| formula | symmetry | case | theory | remark | result | measured |
|---|---|---|---|---|---|---|
| AlIr | R-3m | - | r²SCAN | - | mass density 12.94 g/cm3; average distance from each atom to its closest neighbor 2.601 Å; lattice constant a 2.834 Å; unit-cell parameter c 12.13 Å; ⟨dNN⟩ (Ir site, 12-fold coordination) 2.718 Å | AlIr (Pm-3m): density = 13.709 g/cm³ (X-ray) |
| titanium orthosilicate | F-43m | - | rSCAN | doubtful | directionally averaged hole effective mass (harmonic mean) 1.657 m_0 | - |
| ScInAlN3 | P3m1 | - | GGA-PBE | - | average volume per atom 11.1 Å³ per atom | - |
| Ni3PtSi4 | Pm | sheared by +6.75% between the [100] and [010] axes | WC | - | electronic DOS in a window of about ±0.2 eV centered on the Fermi energy 0.309 states/eV per atom | - |
| MnFe2Ni2 | P4/mmm | -2.25% uniaxial deformation along [001], cell otherwise fixed | GGA-PBE | doubtful | electronic DOS in a window of about ±0.2 eV centered on the Fermi energy 1.021 states/eV per atom; spin polarisation in the vicinity of the Fermi level 16.02 %; maximum local spin moment 2.594 Bohr magnetons; E_strain 5.305 meV atom⁻¹; σ (uniaxial, tension positive) -6.812 GPa | - |
| Cs2AgBiF6 | Fm-3m | - | PET-OMAD-S (machine-learned potential) | - | lowest optical phonon frequency at Γ (imaginary shown as negative) -41.84 cm-1 | - |
| SnSi4Ge5 | Cm | under biaxial strain of +3.6% in the (010) plane | PET-OMat-S (machine-learned potential) | - | E_strain 25.95 meV atom⁻¹; average in-plane stress (σxx + σyy)/2 (tensile > 0) 4.654 GPa | - |
| LiAuO | Fddd | - | MACE-MPA-0 (machine-learned potential) | - | average volume per atom 13.2 Å³ per atom | - |
| Co2Cu | P-3m1 | - | GGA-PBEsol | - | lattice constant a 2.465 Å; unit-cell parameter c 6.101 Å; mass density 9.380 g/cm3; average distance from each atom to its closest neighbor 2.411 Å; smallest first-neighbour distance of copper 2.465 Å; longest Cu bond length in the first coordination shell 2.532 Å | - |
| cubic Heusler Ni2MnGa | - | under biaxial strain of +3% in the (111) plane | GGA-PBEsol | - | lattice constant a 5.800 Å; mass density 8.252 g/cm3; average distance from each atom to its closest neighbor 2.435 Å; smallest first-neighbour distance of gallium 2.432 Å; longest Ga bond length in the first coordination shell 2.537 Å; strain perpendicular to the (111) plane -1.420 % | unstrained Ni2MnGa (L21, Fm-3m): density = 8.13 g/cm³ (powder, X-ray density from cell 5.825 A, X-ray diffraction); unstrained Ni2MnGa (cubic austenite, Fm-3m): a = 5.823 Å |
| AlB2-type VB2 | P6/mmm | at 16 GPa | GGA-PBEsol | - | computed band gap 0.00 eV | VB2 (P6/mmm) at ambient pressure: band gap = 0 eV (a metal, no gap) |
| half-Heusler HfNiSi | - | ε_[001] = +2.25%, uniaxial | GGA-PBEsol | - | lowest optical phonon frequency at Γ (imaginary shown as negative) 238.4 cm-1 | - |